- Ti₄MnRu₃ [P4/mmm]: r²SCAN Curie temperature 1000 K, magnon bandwidth 495 meV
- SrMgIrO₆ [P312]: r²SCAN Curie temperature 81 K, mean field temperature 192 K, magnon bandwidth 210 meV, spin wave stiffness 134 meV Å², exchange stiffness 0.43 pJ/m
- Sr₂MnAlO₆ [Fm-3m]: r²SCAN Curie temperature 83 K, mean field temperature 95 K, Curie Weiss temperature 95 K, magnon bandwidth 16 meV
- ScZrFeCu [F-43m]: r²SCAN Curie temperature 204 K, mean field temperature 239 K, Curie Weiss temperature 239 K, magnon bandwidth 145 meV
- Sr₂CaRuO₆ [Fm-3m]: r²SCAN Curie temperature 139 K, spin wave stiffness 123 meV Å², exchange stiffness 0.71 pJ/m
- Tl₂CrCl₆ [Fm-3m]: r²SCAN Curie temperature 227 K, spin wave stiffness 650 meV Å², exchange stiffness 2.4 pJ/m
- HfCoSi [Pnma]: r²SCAN Curie temperature 139 K, mean field temperature 235 K, Curie Weiss temperature 235 K, magnon bandwidth 291 meV
- Hf₄MnRu₃ [Pmmm]: r²SCAN Curie temperature 15 K, mean field temperature 22 K, Curie Weiss temperature 22 K, magnon bandwidth 158 meV, spin wave stiffness 341 meV Å², exchange stiffness 0.10 pJ/m
- Zn₂CrO₄ [Imma]: r²SCAN Curie temperature 155 K, mean field temperature 189 K, Curie Weiss temperature 189 K, magnon bandwidth 75 meV, spin wave stiffness 216 meV Å², exchange stiffness 2.4 pJ/m
- AlRhO₂ [P6₃/mmc]: r²SCAN Curie temperature 84 K, spin wave stiffness 238 meV Å², exchange stiffness 0.87 pJ/m
- monoclinic Eu₂SiO₄: r2SCAN+U Curie temperature 19 K, mean field temperature 25 K, Curie Weiss temperature 25 K, magnon bandwidth 2.9 meV, spin wave stiffness 4.8 meV Å², exchange stiffness 0.28 pJ/m; vs experimental value: Curie temperature = 5.4 K (monoclinic); Eu2SiO4 (orthorhombic, Pnma): Curie-Weiss temperature = 10 K (single crystal)
- Sr₂CuMnO₃S [P4/nmm]: r²SCAN Curie temperature 69 K, mean field temperature 120 K, Curie Weiss temperature 120 K, magnon bandwidth 34 meV, spin wave stiffness 28 meV Å², exchange stiffness 0.39 pJ/m